Within r²SCAN+U, tetragonal Rb₄Np₃O₁₀ (I4/mmm) is found to have a net moment of 0.29 μB per atom.
Within r²SCAN, tetragonal Ni₄Pt₅ (I4/mmm) is found to have a log moment slope with log volume of 0.93 and a hydrostatic bulk modulus of 226 GPa.
orthorhombic CaLu₂O₄ (Cmcm) was studied in r²SCAN, where its distance to the next valence band equals 0.11 eV.
tetragonal HfAu (P4/nmm) was studied in r²SCAN, where its absorption of a small sphere in water (400 to 700 nm) equals 10 μm²/μm³ and its absorption of a small sphere in water (700 to 1350 nm) equals 5.0 μm²/μm³.
monoclinic La₂ZnNiO₆ (C2/m) was studied in r²SCAN+U (remark: elastically unstable), where its elastic constant (C46) equals -38.0 GPa.
Within r²SCAN, cubic SrCu₄Sn₁₂ (Im3̄) is found to have a states at Fermi level with spin-orbit coupling of 0.40 per eV per atom.
rhombohedral lithium hexafluoroniobate (LiNbF₆) (R3̄) was studied in r²SCAN, where its bulk modulus equals 12 GPa.
Within r²SCAN+rVV10, rhombohedral tantalum ditelluride (TaTe₂) (R3̄m) is found to have an interband ε2 (3 eV) of 6.0 and an interband ε2 (5 eV) of 11.
Within HSE, monoclinic Ba₃Zr₂MoO₉ (C2/m) is found to have a calculated band gap of 1.18 eV.
tetragonal Ni₄AuGa₃ (P4/mmm) was studied in r²SCAN, where its states at the Fermi level equals 0.54 per eV per atom.
Within r²SCAN shifted to the HSE06 gap, orthorhombic yttrium metaphosphate (YP₃O₉) (C222₁) is found to have a refractive index at long wavelengths of 1.62, an electronic permittivity of 2.63, a refractive index at 589 nm of 1.63, a birefringence at long wavelengths of 0.029, a birefringence at 589 nm of 0.031 and a Abbe number of 77.
orthorhombic TaV₄W₃ (Pmmm) was studied in r²SCAN, where its interband ε2 (3 eV) equals 20 and its interband ε2 (5 eV) equals 22.
tetragonal Ti₂NbPd (P4/mmm) was studied in r²SCAN, where its quadrupole coupling size (Nb) equals 57.3 MHz, its highest NQR line (Nb) equals 9.55 MHz, its field gradient Vzz (Pd) equals 11.8 ×10²¹ V/m², its field gradient's asymmetry (Pd) equals 0.00, its quadrupole coupling size (Pd) equals 188 MHz and its highest NQR line (Pd) equals 56.4 MHz.
Within r²SCAN, tetragonal Ca₂MgIn₂ (P4/mbm) is found to have a resistivity times mean free path along worst axis of 18.1 ×10⁻¹⁶ Ω m².
Within r²SCAN+rVV10, monoclinic Sr₃Mg₂Bi₄ (C2/m) is found to have an interband ε2 (3 eV) of 14 and an interband ε2 (5 eV) of 7.1.
tetragonal La₂PdZn₃Ga₄ (P4̄m2) was studied in r²SCAN, where its interband ε2 (0.5 eV) equals 74, its interband ε2 (0.75 eV) equals 38, its interband ε2 (1 eV) equals 30, its interband ε2 (1.25 eV) equals 21, its interband ε2 (1.5 eV) equals 28 and its interband ε2 (2 eV) equals 22.
Within r²SCAN, monoclinic Li₂Ge₃Br₈ (C2/m) is found to have a r2SCAN gap without the coupling of 2.81 eV.
monoclinic Mg₃GaBi₂ (C2/m) was studied in r²SCAN+rVV10, where its elastic constant (C46) equals -3.6 GPa.
Within r²SCAN, CrMn2SbN (P4/mmm) is found to have an electrons per atom (filled shells, Cr 3d) of 4.9, a band centre from the Fermi level (filled shells, Cr 3d) of -2.52 eV, an electrons per atom (filled shells, Mn 3d) of 5.5, a band centre from the Fermi level (filled shells, Mn 3d) of -3.48 eV, an electrons per atom (filled shells, Sb 5s) of 1.7 and a band centre from the Fermi level (filled shells, Sb 5s) of -10.41 eV.
cubic ZrFe₄Sb (F4̄3m) was studied in r²SCAN, where its wavelength (dip in reflectance) equals 650 nm and its reflectance (dip in reflectance) equals 56 %.
Hf3Sn2S8 (C2/m) was studied in HSE, where its calculated least direct gap equals 1.62 eV, its calculated band gap with spin-orbit coupling equals 1.27 eV and its calculated least direct gap with spin-orbit coupling equals 1.61 eV.
Within r²SCAN+rVV10, Cs2NaInAt6 (Fm-3m) is found to have a mean Bader basin volume (Cs) of 44.7 Å³, a mean Bader basin volume (Na) of 9.8 Å³, a mean Bader basin volume (In) of 18.8 Å³ and a mean Bader basin volume (At) of 57.7 Å³.
Within r²SCAN+rVV10, monoclinic Tl₂TmYS₄ (P2/m) is found to have a mean Bader charge (Tl) of 0.62 e, a mean Bader charge (Tm) of 1.97 e, a mean Bader charge (Y) of 2.02 e and a mean Bader charge (S) of -1.30 e.
tetragonal Hf₄NiGa (I422) was studied in r²SCAN, where its nearest neighbours (Ni–Ga) equals 2.58 Å and its nearest neighbours (Hf–Ga) equals 2.80 Å.
Within r²SCAN, tetragonal LaCeAsO₂ (I4mm) is found to have a nearest neighbours (Ce–O) of 2.28 Å, a nearest neighbours (La–O) of 2.39 Å and a nearest neighbours (Ce–As) of 3.30 Å.
Within r²SCAN, CsNpF8 (P4/nmm) is found to have an electrons per atom (filled shells, F 2p) of 5.3 and a band centre from the valence band top (filled shells, F 2p) of -1.48 eV.
NbFePd4 (Pmmm) was studied in r²SCAN, where its nearest neighbours (Pd–Pd) equals 2.68 Å, its nearest neighbours (Fe–Pd) equals 2.74 Å and its nearest neighbours (Nb–Pd) equals 2.77 Å.
monoclinic Cu₃In₃O₈ (P2₁/c) was studied in r²SCAN, where its electrons per atom (filled shells, Cu 3d) equals 9.1, its band centre from the valence band top (filled shells, Cu 3d) equals -2.79 eV, its electrons per atom (filled shells, In 5s) equals 0.6, its band centre from the valence band top (filled shells, In 5s) equals -5.69 eV, its electrons per atom (filled shells, In 5p) equals 0.7 and its band centre from the valence band top (filled shells, In 5p) equals -4.02 eV.
Within r²SCAN, monoclinic SrAgF₄ (C2/m) is found to have an energy of formation of -2.77 eV per atom.
tetragonal magnesium cobalt hydride (Mg₂CoH₅) (P4/nmm) was studied in r²SCAN, where its mean electron mass equals 0.67 electron masses.
monoclinic Y₂Sc (C2/m) was studied in r²SCAN, where its states at the Fermi level per eV per atom of its element (Y 4d) equals 0.66 and its states at the Fermi level per eV per atom of its element (Sc 3d) equals 0.84.
Within r²SCAN, orthorhombic Ca₆Si₂Bi (Immm) is found to have an interband ε2 (3 eV) of 12 and an interband ε2 (5 eV) of 5.1.